DFT results

crystal; space group; system; functional; remark; result
trigonal Zr2Ni4ZnAl; P-3m1, no. 164; -; WC; -; DOS near E_F (about ±0.2 eV) 0.697 states/eV per atom
tetragonal Pt6GaGe; I-42m, no. 121; biaxially strained by +1.6% in the (001) plane, cell otherwise fixed; HSE; -; "DOS near E_F (about ±0.2 eV) 0.419 states/eV per atom; E(ε) − E(0) 10.85 meV per atom; average in-plane stress (tensile positive) 6.980 GPa"
monoclinic Ti2Al2C3; C2/m, no. 12; lattice parameters set to Hf2Al2C3 values; WC; -; DOS near E_F (about ±0.2 eV) 0.517 states/eV per atom
hexagonal Ti2Sn; P6_3/mmc, no. 194; uniaxial strain ∥ [11-20]: +3%, transverse dimensions constant; r²SCAN+rVV10; -; "DOS near E_F (about ±0.2 eV) 0.507 states/eV per atom; E(ε) − E(0) 11.13 meV per atom; uniaxial stress (tension positive) 6.399 GPa"
tetragonal VW2; I4/mmm, no. 139; -; LDA; -; "DOS near E_F (about ±0.2 eV) 0.419 states/eV per atom; mean carrier speed at the Fermi energy 7.515 10⁵ m/s"
monoclinic Ti4PbSiN2; P2/m, no. 10; -; rev-vdW-DF2; -; DOS near E_F (about ±0.2 eV) 0.693 states/eV per atom
orthorhombic RuCoAl; Cmcm, no. 63; -; LDA; -; "DOS near E_F (about ±0.2 eV) 1.070 states/eV per atom; electron spin polarization in an energy window around E_F -11.38 %; maximum local spin moment 1.350 Bohr magnetons"
TiW2Al6; C222; at 6 GPa; r²SCAN; -; DOS near E_F (about ±0.2 eV) 0.712 states/eV per atom
Au2NiSn; R3m; -; GGA-PBEsol; -; "DOS near E_F (about ±0.2 eV) 0.546 states/eV per atom; mean carrier speed at the Fermi energy 6.211 10⁵ m/s"
orthorhombic TaNb2Cr2N5; Imm2, no. 44; -; HLE17; -; "DOS near E_F (about ±0.2 eV) 0.424 states/eV per atom; electron spin polarization in an energy window around E_F 8.69 %; maximum local spin moment 3.376 Bohr magnetons"
tetragonal ScBiS; P4/nmm, no. 129; -; GGA-PBEsol; doubtful: the k-mesh, or the interpolation on it, may be too coarse; DOS near E_F (about ±0.2 eV) 0.124 states/eV per atom
tetragonal MgPt4PdSb; P4/mmm, no. 123; biaxially strained by +1.5% in the (001) plane, cell otherwise fixed; v2-sregTM; -; DOS near E_F (about ±0.2 eV) 0.388 states/eV per atom